Simulation summary

HSE06 predicts that C34H28CaN2O8P2 (space group C2) has a calculated bandgap in the monolayer limit of 3.78 eV.
HSE06 gives the (001) surface of SrAg2MnV2O8 (space group C2/c) (half a layer of SrO2 termination above V, O, AgO, O, Mn, O, AgO, O, V, SrO2 and V, from the bulk band edges) a valence band maximum below the vacuum level of 5.22 eV.
r²SCAN+rVV10 gives Th(HPO3)2 (space group P-3m1) a convex hull distance ΔE_hull of 14 meV/atom, an E_coh of 5.64 eV atom⁻¹, a density of 4.22 g/cm^3 and a ΔE_f with SOC of -2.436 eV atom⁻¹.
r2SCAN predicts that the Mg-Sc pair (Mg_Hf–Sc_Hf) in HfZrO4 (HZO) (space group Pc) (ordered alloy phase) (remark: the host may rearrange around Mg_Hf–Sc_Hf(+1); the host may rearrange around Mg_Hf(+1); a lower state of Mg_Hf(+1) may be missing) has a binding energy of the complex ((Mg_Hf-Sc_Hf)[1+] formed from Mg_Hf[1+] + Sc_Hf[0], energy released on pairing) of 0.98 eV.
HSE06 gives a substitutional C impurity at the O site (C_O) in Mg3TeO6 (magnesium orthotellurate) (space group R-3) (at (0.03, 0.2, 0.4), Wyckoff 18f) (remark: further charges may be stable) a (2+/4+) CTL above the VBM of 1.61 eV, a (2+/4+) CTL below the CBM of 3.49 eV, a (1+/2+) CTL above the VBM of 2.60 eV, a (1+/2+) CTL below the CBM of 2.50 eV, a (0/1+) CTL above the VBM of 3.83 eV and a (0/1+) CTL below the CBM of 1.27 eV.
HSE06 predicts that the vacancy-H pair (V_O–H_i) in alpha-quartz germania has a (1-/1+) CTL above the VBM of 4.67 eV and a (1-/1+) CTL below the CBM of 0.79 eV.
HSE06 predicts that the (100) surface of Sr5Sn2P6 (space group Pbam) (half a layer of Sr termination above P, from the bulk band edges) has a CBM depth below vacuum of 2.13 eV.
r2SCAN gives the (100) surface of Zr2Co2In (space group P4/mbm) (Zr termination above Co) an on-site magnetic moment μ of the outermost Co atoms of 1.53 μB.
HSE06 predicts that the (110) surface of MgBeSe2 (space group I-42d) (Se termination above MgBe, from the bulk band edges) has a valence band maximum below the vacuum level of 6.52 eV.
HSE06 predicts that the (10-14) surface of Ba6Y2W3O18 (space group R-3m) (Ba termination above O, from the bulk band edges) has a CBM depth below vacuum of 1.28 eV.
r2SCAN gives the (10-10) surface of In6Bi (space group R-3) (In termination above Bi and, on the other side, In termination above In and In) an average surface energy of 0.35 J m⁻² and an average isotropic surface stress (positive = tensile) of 0.0 N/m.
r²SCAN+rVV10 gives the (001) surface of Ta5Se2 (space group I4/mmm) (Se termination above Ta) a work function of 3.89 eV.